| Compound | System | Theory | Remark | Energy of molecular adsorption, with negative values meaning bound [eV] |
|---|---|---|---|---|
| amorphous SiO₂ with 4.1 OH/nm² | bis(2,4-dimethylpentadienyl)ruthenium adsorbed on a full inhibitor layer of bis(dimethylamino)dimethylsilane (bound by SiMe2(NMe2)2 + H* → SiC4H12N* + C2H7N; 2.1 per nm²), less one molecule per cell,, cell footprint 1.45 nm² | r2SCAN+rVV10 | not checked against measurements; one patch of a glass that a learned potential made; the reference layer relaxed to a lower form; the slab has a lower form | -0.78 |